KNa₂Cu₃P₂ (potassium sodium copper phosphide) (R3̄m), temperature: 300, doping: 20 by a relaxation time of 10 fs in r2SCAN => n-type PF_max (300 K, τ = 10 fs) 19.1 μW/(cm K²), p-type PF_max (300 K, τ = 10 fs) 6.9 μW/(cm K²)